compound & symmetry & theory & remark & result \\
\hline
Cs2CrCl5·4H2O & C2/c & r2SCAN+U & - & elastic stiffness C46 1.4 GPa \\
orthorhombic Mo$_3$O$_{12}$Y$_2$ & Pba2, #32 & r2SCAN & - & elastic stiffness C11 75.1 GPa; elastic stiffness C12 15.9 GPa; elastic stiffness C13 31.2 GPa; elastic stiffness C22 86.9 GPa; elastic stiffness C23 33.3 GPa; elastic stiffness C33 114 GPa \\
Ba2Pd6AgSi & C2/m & r2SCAN & - & elastic stiffness C46 -6.7 GPa \\
cubic PdSi$_2$ & Fm-3m, #225 & r2SCAN & elastically unstable & elastic stiffness C11 134 GPa; elastic stiffness C12 141 GPa; elastic stiffness C44 30.5 GPa \\
orthorhombic NbPdRu & Cmcm, #63 & r2SCAN & - & elastic stiffness C44 21.0 GPa; elastic stiffness C55 117 GPa; elastic stiffness C66 98.1 GPa \\
monoclinic Fe$_3$O$_{14}$P$_4$Sr & P2$_1$/c, #14 & r2SCAN+U & - & elastic stiffness C11 150 GPa; elastic stiffness C12 57.7 GPa; elastic stiffness C13 73.9 GPa; elastic stiffness C22 137 GPa; elastic stiffness C23 72.1 GPa; elastic stiffness C33 187 GPa \\
monoclinic ordered AuIn$_{0.5}$Al$_{0.5}$ & P2$_1$/m, #11 & r2SCAN & - & elastic stiffness C11 134 GPa; elastic stiffness C12 107 GPa; elastic stiffness C13 66.2 GPa; elastic stiffness C22 151 GPa; elastic stiffness C23 89.4 GPa; elastic stiffness C33 109 GPa \\
CuV2Te4 & Pm & r2SCAN & - & elastic stiffness C44 21.1 GPa; elastic stiffness C55 17.7 GPa; elastic stiffness C66 27.4 GPa; elastic stiffness C15 -0.6 GPa; elastic stiffness C25 -2.1 GPa; elastic stiffness C35 -1.1 GPa \\